Relaxed structures from a DFT study of CO adsorbed on chlorinated α-Al2O3(0001), with 5.1 terminal Cl and 5.1 bridging OH per nm²

They can include metastable forms and reference structures, such as a clean host or a free molecule. Learned potentials proposed many of the starting structures, and made any amorphous part.

A slab (Al56CCl14H14O85), relaxed in r2SCAN+rVV10 with the first 49 atoms held:
170
Lattice="12.5758 0 0 -6.2879 10.891 0 0 0 29" pbc="T T F"
Cl 7.958 1.451 5
Cl 3.473 2.996 5
Cl -1.035 4.543 5
Cl 7.07 6.114 5
Cl 2.557 7.667 5
Cl -1.926 9.218 5
Cl 6.163 10.778 5.001
H 1.761 1.189 6.833
H 9.84 2.751 6.829
H 5.354 4.301 6.833
H 0.86 5.86 6.831
H -3.632 7.416 6.831
H 4.453 8.972 6.831
H -0.038 10.528 6.832
Al 7.937 1.525 7.087
Al 3.446 3.079 7.087
Al -1.046 4.635 7.087
Al 7.04 6.192 7.087
Al 2.547 7.748 7.087
Al -1.944 9.303 7.087
Al 6.141 10.86 7.087
O 1.212 1.088 7.631
O 9.296 2.645 7.631
O 4.805 4.2 7.631
O 0.312 5.756 7.629
O -4.177 7.312 7.631
O 3.905 8.868 7.629
O -0.585 10.424 7.63
O 10.987 0.624 7.8
O 3.785 1.535 7.829
O 6.496 2.179 7.801
O -0.706 3.09 7.828
O 2.005 3.735 7.8
O 7.378 4.646 7.828
O -2.487 5.291 7.801
O 2.886 6.202 7.827
O 5.598 6.847 7.8
O -1.605 7.758 7.828
O 1.106 8.403 7.801
O 6.479 9.314 7.828
O -3.385 9.959 7.801
O 1.988 10.87 7.827
Al 5.338 1.126 8.641
Al 0.847 2.682 8.64
Al 8.931 4.238 8.641
Al 4.44 5.794 8.639
Al -0.051 7.349 8.64
Al -4.543 8.906 8.641
Al 3.542 10.462 8.64
Al 2.735 0.52 8.987
Al 10.819 2.076 8.984
Al 6.326 3.632 8.985
Al 1.836 5.189 8.987
Al -2.655 6.744 8.985
Al 5.429 8.299 8.986
Al 0.939 9.855 8.987
O 4.31 0.076 9.883
O 6.745 0.545 9.913
O 9.608 0.963 9.923
O -0.183 1.634 9.877
O 2.256 2.103 9.912
O 5.118 2.52 9.922
O 7.899 3.19 9.878
O 10.338 3.656 9.907
O 0.626 4.076 9.921
O 3.408 4.748 9.88
O 5.846 5.214 9.911
O 8.71 5.632 9.921
O -1.081 6.303 9.877
O 1.359 6.773 9.918
O 4.219 7.188 9.925
O 7.003 7.857 9.877
O -3.133 8.324 9.913
O -0.269 8.744 9.927
O 2.509 9.413 9.883
O 4.948 9.881 9.911
O -4.761 10.3 9.921
Al 12.563 0.002 10.732
Al 8.07 1.56 10.734
Al 3.58 3.116 10.735
Al -0.914 4.672 10.729
Al 7.172 6.226 10.735
Al 2.683 7.785 10.748
Al -1.808 9.335 10.741
Al 5.407 1.025 11.246
Al 0.917 2.586 11.243
Al 8.998 4.14 11.241
Al 4.505 5.7 11.245
Al 0.021 7.255 11.248
Al -4.469 8.807 11.243
Al 3.608 10.368 11.246
O 6.568 9.404 12.047
O 8.353 0.066 12.062
O 11.225 0.49 12.067
O 1.09 0.955 12.098
O 3.869 1.624 12.057
O 6.729 2.043 12.068
O 9.168 2.511 12.096
O -0.624 3.175 12.056
O 2.241 3.602 12.069
O 4.678 4.069 12.101
O 7.459 4.737 12.055
O -2.252 5.151 12.055
O 0.194 5.622 12.099
O 2.968 6.298 12.071
O 5.834 6.712 12.067
O 8.275 7.176 12.102
O -1.516 7.851 12.061
O 1.341 8.271 12.093
O 3.778 8.736 12.103
O -3.145 9.822 12.069
O -0.706 10.288 12.118
Al 2.662 0.512 12.997
Al 10.739 2.068 13.004
Al 6.25 3.628 12.997
Al 1.76 5.185 13.008
Al -2.726 6.729 13.001
Al 5.356 8.291 12.987
Al 0.865 9.849 13.026
Al 8.13 1.467 13.327
Al 3.642 3.022 13.331
Al -0.845 4.569 13.321
Al 7.243 6.131 13.336
Al -1.739 9.239 13.344
Al -6.223 10.8 13.327
Al 2.749 7.703 13.36
O 9.678 1.056 14.137
O 5.195 2.613 14.15
O -4.676 10.383 14.149
O 6.979 0.419 14.195
O 2.488 1.968 14.176
O -2.002 3.526 14.178
O 0.703 4.164 14.151
O 6.081 5.082 14.181
O 8.791 5.713 14.155
O 1.595 6.645 14.209
O 4.307 7.276 14.157
O -2.899 8.189 14.183
O -0.19 8.828 14.193
O 5.197 9.737 14.153
O 7.766 3.058 14.342
O -1.23 6.166 14.289
O -0.308 1.486 14.371
O 3.278 4.611 14.358
O 6.88 7.721 14.356
O 2.413 9.297 14.408
O -2.109 10.835 14.36
Al 5.529 1.073 14.892
Al 1.045 2.62 14.895
Al 9.13 4.17 14.896
Al 4.639 5.731 14.894
Al 0.127 7.262 14.899
Al -4.34 8.841 14.897
Al 3.785 10.425 14.88
H 7.227 2.956 15.146
H -1.732 6.052 15.117
H 6.324 7.619 15.147
H 11.765 1.321 15.196
H 2.742 4.491 15.163
H 1.876 9.234 15.236
H -2.663 10.733 15.154
Cl 4.211 10.79 16.913
Cl 5.483 1.191 16.982
Cl 1.098 2.737 16.981
Cl 9.062 4.2 16.984
Cl 4.611 5.824 16.985
Cl -0.188 6.971 16.961
Cl -4.34 8.939 16.985
C 1.417 9.519 17.186
O 1.274 9.684 18.287

A slab (Al56CCl14H14O85), relaxed in r2SCAN+rVV10 with the first 49 atoms held:
170
Lattice="12.5758 0 0 -6.2879 10.891 0 0 0 29" pbc="T T F"
Cl 7.958 1.451 5
Cl 3.473 2.996 5
Cl -1.035 4.543 5
Cl 7.07 6.114 5
Cl 2.557 7.667 5
Cl -1.926 9.218 5
Cl 6.163 10.778 5.001
H 1.761 1.189 6.833
H 9.84 2.751 6.829
H 5.354 4.301 6.833
H 0.86 5.86 6.831
H -3.632 7.416 6.831
H 4.453 8.972 6.831
H -0.038 10.528 6.832
Al 7.937 1.525 7.087
Al 3.446 3.079 7.087
Al -1.046 4.635 7.087
Al 7.04 6.192 7.087
Al 2.547 7.748 7.087
Al -1.944 9.303 7.087
Al 6.141 10.86 7.087
O 1.212 1.088 7.631
O 9.296 2.645 7.631
O 4.805 4.2 7.631
O 0.312 5.756 7.629
O -4.177 7.312 7.631
O 3.905 8.868 7.629
O -0.585 10.424 7.63
O 10.987 0.624 7.8
O 3.785 1.535 7.829
O 6.496 2.179 7.801
O -0.706 3.09 7.828
O 2.005 3.735 7.8
O 7.378 4.646 7.828
O -2.487 5.291 7.801
O 2.886 6.202 7.827
O 5.598 6.847 7.8
O -1.605 7.758 7.828
O 1.106 8.403 7.801
O 6.479 9.314 7.828
O -3.385 9.959 7.801
O 1.988 10.87 7.827
Al 5.338 1.126 8.641
Al 0.847 2.682 8.64
Al 8.931 4.238 8.641
Al 4.44 5.794 8.639
Al -0.051 7.349 8.64
Al -4.543 8.906 8.641
Al 3.542 10.462 8.64
Al 2.734 0.521 8.986
Al 10.819 2.078 8.987
Al 6.327 3.632 8.986
Al 1.836 5.187 8.986
Al -2.654 6.743 8.987
Al 5.43 8.299 8.986
Al 0.938 9.855 8.985
O 4.306 0.078 9.878
O 6.745 0.544 9.907
O 9.609 0.965 9.921
O -0.186 1.636 9.881
O 2.253 2.102 9.911
O 5.117 2.52 9.921
O 7.902 3.192 9.878
O 10.342 3.662 9.918
O 0.626 4.076 9.926
O 3.411 4.745 9.877
O 5.85 5.213 9.913
O 8.714 5.632 9.927
O -1.084 6.301 9.883
O 1.355 6.769 9.911
O 4.222 7.188 9.919
O 7.004 7.856 9.882
O -3.136 8.325 9.913
O -0.273 8.742 9.923
O 2.512 9.413 9.877
O 4.95 9.882 9.911
O -4.763 10.3 9.922
Al 12.563 0.004 10.735
Al 8.068 1.56 10.729
Al 3.579 3.114 10.735
Al -0.91 4.673 10.748
Al 7.174 6.224 10.741
Al 2.682 7.781 10.732
Al -1.811 9.339 10.734
Al 5.405 1.028 11.241
Al 0.912 2.588 11.245
Al 9.004 4.143 11.248
Al 4.514 5.695 11.243
Al 0.015 7.256 11.246
Al -4.473 8.805 11.246
Al 3.612 10.365 11.243
O 2.975 6.292 12.046
O 8.359 0.063 12.056
O 11.223 0.49 12.069
O 1.085 0.957 12.101
O 3.866 1.625 12.055
O 6.731 2.039 12.055
O 9.177 2.51 12.099
O -0.624 3.186 12.071
O 2.241 3.6 12.067
O 4.683 4.064 12.102
O 7.467 4.739 12.061
O -2.252 5.159 12.094
O 0.185 5.623 12.104
O 5.838 6.71 12.068
O 8.277 7.176 12.119
O -1.528 7.845 12.061
O 1.344 8.269 12.067
O 3.785 8.734 12.098
O 6.564 9.403 12.057
O -3.152 9.822 12.068
O -0.713 10.29 12.096
Al 2.657 0.516 12.998
Al 10.743 2.073 13.008
Al 6.257 3.618 13.001
Al 1.763 5.179 12.987
Al -2.728 6.737 13.026
Al 5.356 8.292 12.996
Al 0.859 9.847 13.004
Al 8.137 1.457 13.321
Al 3.65 3.019 13.336
Al 7.244 6.127 13.344
Al 2.76 7.688 13.327
Al -1.75 9.246 13.327
Al 6.338 10.801 13.331
Al -0.843 4.591 13.36
O 4.307 7.271 14.149
O -0.203 8.836 14.137
O 6.981 0.414 14.178
O 9.686 1.052 14.151
O 2.489 1.97 14.182
O 5.198 2.601 14.155
O -1.998 3.533 14.209
O 0.715 4.165 14.157
O 6.084 5.077 14.182
O 8.793 5.716 14.194
O 1.604 6.625 14.153
O -2.902 8.198 14.194
O 5.183 9.747 14.177
O -4.686 10.392 14.151
O 7.752 3.054 14.288
O -2.115 10.837 14.342
O -0.315 1.499 14.358
O 3.287 4.609 14.356
O -1.18 6.185 14.407
O 6.874 7.723 14.36
O 2.387 9.265 14.371
Al 5.537 1.058 14.896
Al 1.046 2.619 14.895
Al 9.109 4.149 14.899
Al 4.643 5.73 14.896
Al 0.192 7.313 14.879
Al -4.352 8.851 14.892
Al 3.739 10.399 14.895
H 7.251 2.94 15.117
H 2.731 4.507 15.147
H -2.654 10.734 15.146
H 11.725 1.379 15.163
H -1.715 6.118 15.235
H 6.319 7.621 15.154
H 1.885 9.1 15.195
Cl 0.619 7.678 16.912
Cl 5.468 1.089 16.984
Cl 1.018 2.711 16.985
Cl 8.793 3.854 16.96
Cl 4.646 5.83 16.984
Cl -4.393 8.968 16.982
Cl 3.791 10.514 16.981
C -2.166 6.389 17.19
O -2.305 6.553 18.292

A slab (Al56CCl14H14O85), relaxed in r2SCAN+rVV10 with the first 49 atoms held:
170
Lattice="12.5758 0 0 -6.2879 10.891 0 0 0 29" pbc="T T F"
Cl 7.958 1.451 5
Cl 3.473 2.996 5
Cl -1.035 4.543 5
Cl 7.07 6.114 5
Cl 2.557 7.667 5
Cl -1.926 9.218 5
Cl 6.163 10.778 5.001
H 1.761 1.189 6.833
H 9.84 2.751 6.829
H 5.354 4.301 6.833
H 0.86 5.86 6.831
H -3.632 7.416 6.831
H 4.453 8.972 6.831
H -0.038 10.528 6.832
Al 7.937 1.525 7.087
Al 3.446 3.079 7.087
Al -1.046 4.635 7.087
Al 7.04 6.192 7.087
Al 2.547 7.748 7.087
Al -1.944 9.303 7.087
Al 6.141 10.86 7.087
O 1.212 1.088 7.631
O 9.296 2.645 7.631
O 4.805 4.2 7.631
O 0.312 5.756 7.629
O -4.177 7.312 7.631
O 3.905 8.868 7.629
O -0.585 10.424 7.63
O 10.987 0.624 7.8
O 3.785 1.535 7.829
O 6.496 2.179 7.801
O -0.706 3.09 7.828
O 2.005 3.735 7.8
O 7.378 4.646 7.828
O -2.487 5.291 7.801
O 2.886 6.202 7.827
O 5.598 6.847 7.8
O -1.605 7.758 7.828
O 1.106 8.403 7.801
O 6.479 9.314 7.828
O -3.385 9.959 7.801
O 1.988 10.87 7.827
Al 5.338 1.126 8.641
Al 0.847 2.682 8.64
Al 8.931 4.238 8.641
Al 4.44 5.794 8.639
Al -0.051 7.349 8.64
Al -4.543 8.906 8.641
Al 3.542 10.462 8.64
Al 2.734 0.521 8.985
Al 10.819 2.078 8.986
Al 6.327 3.632 8.986
Al 1.837 5.187 8.986
Al -2.654 6.743 8.987
Al 5.43 8.299 8.986
Al 0.938 9.855 8.985
O 4.306 0.078 9.878
O 6.745 0.544 9.908
O 9.608 0.965 9.922
O -0.186 1.637 9.88
O 2.253 2.102 9.911
O 5.118 2.519 9.921
O 7.902 3.192 9.878
O 10.342 3.662 9.919
O 0.626 4.076 9.926
O 3.411 4.744 9.877
O 5.85 5.212 9.914
O 8.714 5.632 9.929
O -1.084 6.302 9.883
O 1.355 6.768 9.911
O 4.222 7.188 9.919
O 7.005 7.856 9.882
O -3.136 8.324 9.914
O -0.273 8.742 9.924
O 2.512 9.413 9.877
O 4.95 9.882 9.911
O -4.763 10.3 9.922
Al 12.562 0.004 10.733
Al 8.068 1.56 10.729
Al 3.58 3.113 10.735
Al -0.909 4.674 10.748
Al 7.173 6.224 10.742
Al 2.682 7.78 10.733
Al -1.811 9.34 10.734
Al 5.406 1.027 11.242
Al 0.912 2.588 11.244
Al 9.005 4.142 11.248
Al 4.514 5.694 11.243
Al 0.015 7.257 11.248
Al -4.475 8.806 11.244
Al 3.61 10.364 11.244
O 2.975 6.291 12.045
O 8.358 0.061 12.058
O 11.223 0.49 12.067
O 1.084 0.957 12.098
O 3.866 1.625 12.054
O 6.731 2.038 12.056
O 9.176 2.51 12.099
O -0.625 3.186 12.069
O 2.242 3.6 12.066
O 4.684 4.064 12.103
O 7.469 4.738 12.065
O -2.251 5.161 12.094
O 0.183 5.624 12.105
O 5.839 6.709 12.069
O 8.275 7.177 12.117
O -1.529 7.844 12.063
O 1.344 8.269 12.068
O 3.785 8.732 12.097
O 6.563 9.403 12.053
O -3.152 9.82 12.068
O -0.713 10.289 12.098
Al 2.656 0.516 12.994
Al 10.743 2.072 13.008
Al 6.258 3.617 13.003
Al 1.764 5.178 12.986
Al -2.734 6.741 13.012
Al 5.357 8.291 12.995
Al 0.858 9.844 13.009
Al 8.137 1.453 13.321
Al 3.65 3.019 13.336
Al 7.246 6.127 13.348
Al 2.761 7.687 13.328
Al -1.753 9.245 13.331
Al 6.337 10.801 13.329
Al -0.841 4.587 13.358
O 9.686 1.05 14.148
O 1.602 6.622 14.149
O 4.309 7.268 14.148
O -0.206 8.831 14.138
O -4.685 10.391 14.14
O 6.98 0.412 14.179
O 2.489 1.968 14.179
O 5.198 2.599 14.154
O -1.997 3.532 14.203
O 0.716 4.162 14.154
O 6.087 5.076 14.185
O 8.804 5.716 14.193
O -2.904 8.195 14.2
O 5.184 9.744 14.171
O 7.753 3.051 14.295
O -2.116 10.837 14.344
O -0.315 1.496 14.36
O 3.289 4.608 14.356
O -1.167 6.186 14.428
O 6.876 7.72 14.361
O 2.392 9.261 14.379
Al 5.537 1.056 14.897
Al 1.047 2.616 14.895
Al 9.111 4.143 14.897
Al 4.645 5.728 14.898
Al 0.207 7.322 14.898
Al -4.356 8.856 14.894
Al 3.743 10.398 14.896
H 7.25 2.936 15.122
H 2.733 4.504 15.148
H -2.661 10.74 15.145
H 11.728 1.37 15.166
H -1.766 6.12 15.192
H 6.318 7.624 15.153
H 1.903 9.076 15.211
Cl 0.728 7.743 16.896
Cl 5.474 1.096 16.985
Cl 1.031 2.717 16.984
Cl 8.846 3.89 16.963
Cl 4.648 5.828 16.985
Cl -4.458 9.034 16.978
Cl 3.835 10.542 16.978
O -2.182 6.604 17.224
C -2.337 6.782 18.329

A slab (Al56CCl14H14O85), relaxed in r2SCAN+rVV10 with the first 49 atoms held:
170
Lattice="12.5758 0 0 -6.2879 10.891 0 0 0 29" pbc="T T F"
Cl 7.958 1.451 5
Cl 3.473 2.996 5
Cl -1.035 4.543 5
Cl 7.07 6.114 5
Cl 2.557 7.667 5
Cl -1.926 9.218 5
Cl 6.163 10.778 5.001
H 1.761 1.189 6.833
H 9.84 2.751 6.829
H 5.354 4.301 6.833
H 0.86 5.86 6.831
H -3.632 7.416 6.831
H 4.453 8.972 6.831
H -0.038 10.528 6.832
Al 7.937 1.525 7.087
Al 3.446 3.079 7.087
Al -1.046 4.635 7.087
Al 7.04 6.192 7.087
Al 2.547 7.748 7.087
Al -1.944 9.303 7.087
Al 6.141 10.86 7.087
O 1.212 1.088 7.631
O 9.296 2.645 7.631
O 4.805 4.2 7.631
O 0.312 5.756 7.629
O -4.177 7.312 7.631
O 3.905 8.868 7.629
O -0.585 10.424 7.63
O 10.987 0.624 7.8
O 3.785 1.535 7.829
O 6.496 2.179 7.801
O -0.706 3.09 7.828
O 2.005 3.735 7.8
O 7.378 4.646 7.828
O -2.487 5.291 7.801
O 2.886 6.202 7.827
O 5.598 6.847 7.8
O -1.605 7.758 7.828
O 1.106 8.403 7.801
O 6.479 9.314 7.828
O -3.385 9.959 7.801
O 1.988 10.87 7.827
Al 5.338 1.126 8.641
Al 0.847 2.682 8.64
Al 8.931 4.238 8.641
Al 4.44 5.794 8.639
Al -0.051 7.349 8.64
Al -4.543 8.906 8.641
Al 3.542 10.462 8.64
Al 2.734 0.52 8.986
Al 10.819 2.076 8.986
Al 6.328 3.631 8.988
Al 1.838 5.187 8.986
Al -2.655 6.743 8.985
Al 5.428 8.3 8.985
Al 0.938 9.857 8.987
O 4.309 0.08 9.878
O 6.749 0.55 9.918
O 9.608 0.964 9.926
O -0.183 1.633 9.877
O 2.257 2.101 9.913
O 5.121 2.52 9.928
O 7.899 3.19 9.884
O 10.338 3.657 9.912
O 0.629 4.076 9.92
O 3.412 4.744 9.882
O 5.847 5.213 9.913
O 8.71 5.631 9.923
O -1.081 6.301 9.877
O 1.357 6.77 9.911
O 4.219 7.188 9.921
O 7 7.858 9.878
O -3.136 8.324 9.907
O -0.272 8.744 9.922
O 2.509 9.416 9.881
O 4.948 9.881 9.911
O -4.764 10.299 9.921
Al 12.562 0.003 10.735
Al 8.073 1.562 10.748
Al 3.581 3.112 10.741
Al -0.911 4.669 10.732
Al 7.171 6.227 10.734
Al 2.682 7.783 10.734
Al -1.813 9.339 10.729
Al 5.411 1.031 11.248
Al 0.92 2.583 11.243
Al 8.998 4.144 11.247
Al 4.509 5.692 11.245
Al 0.018 7.253 11.243
Al -4.476 8.808 11.241
Al 3.606 10.367 11.245
O -0.618 3.18 12.047
O 8.358 0.074 12.071
O 11.223 0.488 12.067
O 1.089 0.953 12.102
O 3.873 1.627 12.061
O 6.731 2.047 12.094
O 9.168 2.512 12.104
O 2.245 3.599 12.069
O 4.684 4.064 12.118
O 7.455 4.733 12.062
O -2.249 5.157 12.067
O 0.192 5.622 12.098
O 2.971 6.292 12.056
O 5.83 6.71 12.068
O 8.27 7.178 12.096
O -1.522 7.842 12.056
O 1.342 8.269 12.069
O 3.78 8.736 12.101
O 6.56 9.404 12.055
O -3.151 9.818 12.055
O -0.705 10.29 12.099
Al 2.663 0.506 13.001
Al 10.746 2.067 12.988
Al 6.255 3.625 13.026
Al 1.763 5.18 12.996
Al -2.735 6.735 13.004
Al 5.352 8.295 12.998
Al 0.862 9.853 13.008
Al 3.651 3.015 13.344
Al -0.833 4.577 13.327
Al 7.232 6.134 13.327
Al 2.744 7.689 13.331
Al -1.744 9.236 13.321
Al -6.231 10.798 13.336
Al 8.139 1.479 13.36
O 0.714 4.159 14.149
O 8.78 5.724 14.137
O 6.985 0.421 14.21
O 9.697 1.053 14.157
O 2.49 1.966 14.182
O 5.2 2.604 14.194
O -1.989 3.513 14.153
O 6.08 5.086 14.194
O 1.59 6.635 14.176
O 4.296 7.28 14.15
O -2.9 8.193 14.178
O -0.195 8.831 14.151
O 5.183 9.749 14.182
O -4.684 10.38 14.155
O 6.867 7.726 14.341
O -2.129 10.834 14.288
O -0.306 1.497 14.355
O 7.803 3.074 14.408
O 3.281 4.611 14.36
O -1.206 6.153 14.371
O 2.38 9.278 14.358
Al 5.516 1.037 14.899
Al 1.05 2.618 14.896
Al 9.175 4.202 14.88
Al 4.631 5.739 14.892
Al 0.147 7.287 14.895
Al -4.345 8.837 14.896
Al 3.741 10.398 14.895
H 11.714 1.395 15.147
H 6.329 7.622 15.146
H -2.63 10.719 15.116
H 7.268 3.008 15.237
H 2.726 4.509 15.154
H -1.709 5.989 15.195
H 1.844 9.158 15.163
Cl 9.601 4.568 16.912
Cl 5.197 0.74 16.96
Cl 1.05 2.716 16.984
Cl 4.59 5.852 16.983
Cl 0.2 7.403 16.981
Cl -4.415 8.866 16.984
Cl 3.712 10.492 16.985
C 6.82 3.273 17.187
O 6.681 3.427 18.29
